Calculated properties

## SiH3CH3 on Ni/Si-terminated NiSi(111) with 1.9 Me-amd nm⁻² preadsorbed, 1.54 nm² cell, Me-amd: N,N'-dimethylacetamidinate
rev-vdW-DF2 results
q_ads (Bader): -0.04 e
work-function difference between the surface with and without the adsorbate: 0.17 eV
highest adsorbate normal-mode frequency (harmonic approximation): 3009 cm-1

## atomic Rh adsorbed on Si-terminated MnP-type RhSi(011) (axes b < a < c) precovered with 7.6 Cl per nm², 1.58 nm² cell
rev-vdW-DF2 results
remark: the surface itself rearranges
q_ads (Bader): -0.33 e
work-function difference between the surface with and without the adsorbate: 0.01 eV
highest adsorbate normal-mode frequency (harmonic approximation): 233 cm-1

## SiH3SiHSiH3 adsorbed on Si-terminated TaSi2(10-12) precovered with 17.7 Ta per nm², 1.53 nm² cell
rev-vdW-DF2 results
remark: the layer has a lower arrangement that the search missed
q_ads (Bader): -0.86 e
work-function difference between the surface with and without the adsorbate: -0.12 eV
highest adsorbate normal-mode frequency (harmonic approximation): 2156 cm-1

## CHCCCHCO on Rh(100)
rev-vdW-DF2 results
q_ads (Bader): -0.88 e
adsorption-induced work function change at a coverage of one adsorbate per 1.16 nm²: -0.37 eV
highest adsorbate normal-mode frequency (harmonic approximation): 3024 cm-1

## adsorbed SiCl4 on the Si-terminated tetragonal-phase MoSi2(112) slab with a preadsorbed PF3 coverage of 4.0 nm⁻², supercell area of 1.24 nm²
rev-vdW-DF2 results
remark: the surface itself rearranges; the layer rearranges into a lower form than its reference; an adsorbed state may be short-lived; the layer has a lower arrangement that the search missed; the search may have missed a lower arrangement of the layer
q_ads (Bader): 0.02 e
work-function difference between the surface with and without the adsorbate: 0.04 eV
highest adsorbate normal-mode frequency (harmonic approximation): 592 cm-1

## Al(N(CH3)2)I adsorbed on Al/Cu-terminated θ-CuAl2(101)
rev-vdW-DF2 results
q_ads (Bader): -0.07 e
adsorption-induced work function change at a coverage of one adsorbate per 1.41 nm²: -0.15 eV
highest adsorbate normal-mode frequency (harmonic approximation): 3001 cm-1

## B2H6 adsorbate on the clean (110) face of rutile-structured SnO2, associative (non-dissociative) adsorption at 0.78 nm⁻²
r²SCAN+rVV10 results
remark: at best metastable, as a reacted form is lower in r2SCAN+rVV10
adsorbate net charge from Bader analysis: 0.10 e
E_vac(after adsorption) − E_vac(before adsorption): -0.54 eV

## Mo(PhMe)2 adsorbed on Mo(110) precovered with 9.1 CO per nm², supercell area of 1.75 nm²
rev-vdW-DF2 results
q_ads (Bader): 0.08 e
work-function difference between the surface with and without the adsorbate: -1.55 eV
highest adsorbate normal-mode frequency (harmonic approximation): 3130 cm-1

## atomic Br on mono-H-terminated Si(111), at an adsorbate coverage of 0.87 per square nanometre
r²SCAN+rVV10 results
remark: some Bader basins are ill defined
adsorbate net charge from Bader analysis: -0.67 e

## Si2Cl6 on the Si-terminated IrSi(011) surface (axes b < a < c) with a precoverage of 7.6 Si per nm², supercell area of 1.57 nm²
rev-vdW-DF2 results
q_ads (Bader): -0.09 e
work-function difference between the surface with and without the adsorbate: 0.00 eV
highest adsorbate normal-mode frequency (harmonic approximation): 582 cm-1

## WF6* on m-ZrO2(001) fluorinated with 7.5 bridging F per nm², associative (non-dissociative) adsorption at 0.93 nm⁻²
r²SCAN+rVV10 results
adsorbate net charge from Bader analysis: -0.30 e
E_vac(after adsorption) − E_vac(before adsorption): 0.39 eV

## BOC(CH3)(CHC(CH3)(O)) on the (100) surface of iridium
rev-vdW-DF2 results
q_ads (Bader): -0.20 e
adsorption-induced work function change at a coverage of one adsorbate per 1.19 nm²: -0.62 eV
highest adsorbate normal-mode frequency (harmonic approximation): 3042 cm-1

## Pt(MeCp)Me3 on bare Pd(111), associative (non-dissociative) adsorption at 0.95 nm⁻²
r²SCAN+rVV10 results
adsorbate net charge from Bader analysis: 0.16 e
ΔΦ_ads: -1.32 eV

## SiClN(CH3)2/HfSi(210) (Si termination, lattice parameters b < c < a)
rev-vdW-DF2 results
q_ads (Bader): -0.45 e
adsorption-induced work function change at a coverage of one adsorbate per 1.07 nm²: -0.14 eV
highest adsorbate normal-mode frequency (harmonic approximation): 3018 cm-1

## atomic N adsorbed on Al/Co-terminated CoAl(110) precovered with 3.3 I per nm², 0.91 nm² cell
rev-vdW-DF2 results
q_ads (Bader): -1.63 e
work-function difference between the surface with and without the adsorbate: -0.09 eV
highest adsorbate normal-mode frequency (harmonic approximation): 785 cm-1

## CH3CH(CH3)OH adsorbed on Ru(0001) precovered with 4.9 C2H5 per nm², 1.02 nm² cell
rev-vdW-DF2 results
remark: the layer has a lower arrangement that the search missed; the search may have missed a lower arrangement of the layer
q_ads (Bader): -0.01 e
work-function difference between the surface with and without the adsorbate: -0.35 eV
highest adsorbate normal-mode frequency (harmonic approximation): 3442 cm-1

## AlCl3 on Al/Sc-terminated Al3Sc(111) in the presence of preadsorbed scandium (10.3 × 10¹⁴ atoms/cm²), supercell area of 1.16 nm²
rev-vdW-DF2 results
remark: the program warned about an electronic state; an adsorbed state may be short-lived; it may split as it lands
q_ads (Bader): -2.06 e
work-function difference between the surface with and without the adsorbate: 0.59 eV
highest adsorbate normal-mode frequency (harmonic approximation): 325 cm-1

## SiHI2 adsorbed on the Si-terminated Mo3Si(110) surface precovered with 11.8 Si atoms/nm², supercell area of 1.35 nm²
rev-vdW-DF2 results
q_ads (Bader): -0.08 e
work-function difference between the surface with and without the adsorbate: 0.02 eV
highest adsorbate normal-mode frequency (harmonic approximation): 2106 cm-1

## CHCHCC/RuAl(110) with mixed Al/Ru termination
rev-vdW-DF2 results
q_ads (Bader): -1.63 e
adsorption-induced work function change at a coverage of one adsorbate per 1.01 nm²: -0.24 eV
highest adsorbate normal-mode frequency (harmonic approximation): 3032 cm-1

## HfH(NH2)F/HfN(100) with mixed Hf/N termination
rev-vdW-DF2 results
q_ads (Bader): -0.50 e
adsorption-induced work function change at a coverage of one adsorbate per 1.03 nm²: 0.03 eV
highest adsorbate normal-mode frequency (harmonic approximation): 3414 cm-1

## AlCl3 adsorbed on Al/Ir-terminated IrAl(110) precovered with 7.8 Cl per nm², 1.02 nm² cell
rev-vdW-DF2 results
remark: an adsorbed state may be short-lived; it may split as it lands
q_ads (Bader): 0.08 e
work-function difference between the surface with and without the adsorbate: 0.74 eV
highest adsorbate normal-mode frequency (harmonic approximation): 470 cm-1

## SiCl adsorbate on the CoSi(100) slab with mixed Co–Si termination and a pre-existing O adlayer of 10.2 atoms/nm², supercell area of 1.17 nm²
rev-vdW-DF2 results
remark: the surface itself rearranges; the layer rearranges into a lower form than its reference; an adsorbed state may be short-lived; may include a further rebuilding of the surface
q_ads (Bader): 0.44 e

## Al(N(CH3)2)(MeCp) adsorbed on Al-terminated D023-ZrAl3(110)
rev-vdW-DF2 results
q_ads (Bader): -0.70 e
adsorption-induced work function change at a coverage of one adsorbate per 2.45 nm²: -0.44 eV
highest adsorbate normal-mode frequency (harmonic approximation): 3120 cm-1

## MeOH adsorbed on bare anatase TiO2(001), associative (non-dissociative) adsorption at 0.78 nm⁻²
r²SCAN+rVV10 results
remark: the real surface's reconstruction is left out; the surface is metastable, as it has a lower form; at best metastable, as a reacted form is lower in r2SCAN+rVV10
adsorbate net charge from Bader analysis: 0.07 e
E_vac(after adsorption) − E_vac(before adsorption): -0.59 eV

## SiHCl2* on Si-terminated NiSi2(111) precovered by CO* at 7.8 nm⁻², supercell area of 1.15 nm²
rev-vdW-DF2 results
remark: an adsorbed state may be short-lived; the layer has a lower arrangement that the search missed; the layer is metastable
q_ads (Bader): -0.14 e
work-function difference between the surface with and without the adsorbate: -0.14 eV
highest adsorbate normal-mode frequency (harmonic approximation): 2153 cm-1

## HCl adsorbed on Si-terminated PtSi(011) (axes b < a < c) precovered with 7.6 Pt per nm², 1.58 nm² cell
rev-vdW-DF2 results
remark: an adsorbed state may be short-lived; the layer has a lower arrangement that the search missed
q_ads (Bader): -0.01 e
work-function difference between the surface with and without the adsorbate: -0.02 eV
highest adsorbate normal-mode frequency (harmonic approximation): 1702 cm-1

## CF2 adsorbed on bare tetragonal SrTiO3(001), SrO-ended, coverage 0.83 per nm², intact
r²SCAN+rVV10 results
remark: partly dissociated, with a bond stretched by over 18%; the real surface's reconstruction is left out; at best metastable, as a reacted form is lower in r2SCAN+rVV10
adsorbate net charge from Bader analysis: -0.30 e
E_vac(after adsorption) − E_vac(before adsorption): 1.17 eV

## Hf(NMe2)4 adsorbed on bare β-Si3N4(10-10), associative (non-dissociative) adsorption at 0.76 nm⁻²
r²SCAN+rVV10 results
remark: at best metastable, as a reacted form is lower in r2SCAN+rVV10; a bond of the surface opens
adsorbate net charge from Bader analysis: 0.01 e
E_vac(after adsorption) − E_vac(before adsorption): -2.41 eV

## SiH3SiH2 adsorbed on Si-terminated NbSi2(10-12) precovered with 3.9 N(CH3)2 per nm², 1.53 nm² cell
rev-vdW-DF2 results
remark: the surface itself rearranges; the layer rearranges into a higher form than its reference, and a lower one may exist; an adsorbed state may be short-lived
q_ads (Bader): -0.66 e
work-function difference between the surface with and without the adsorbate: 0.11 eV
highest adsorbate normal-mode frequency (harmonic approximation): 2067 cm-1

## AlEt3 adsorbed on hydroxylated bixbyite Y2O3(111), with 3.1 bridging OH per nm², associative (non-dissociative) adsorption at 0.52 nm⁻²
r²SCAN+rVV10 results
adsorbate net charge from Bader analysis: -0.03 e
E_vac(after adsorption) − E_vac(before adsorption): 0.46 eV

## C2H4/Ni(111), clean surface, associative (non-dissociative) adsorption at 1.20 nm⁻²
r²SCAN+rVV10 results
adsorbate net charge from Bader analysis: -0.30 e
ΔΦ_ads: -0.61 eV
adsorbate magnetic moment, Hirshfeld spin analysis, magnitude: 0.01 μB

## atomic H adsorbed on Si-terminated C54-TiSi2(111) precovered with 3.9 (Cp) per nm², supercell area of 1.82 nm²
rev-vdW-DF2 results
remark: the layer has a lower arrangement that the search missed
q_ads (Bader): -0.65 e
work-function difference between the surface with and without the adsorbate: -0.04 eV
highest adsorbate normal-mode frequency (harmonic approximation): 1554 cm-1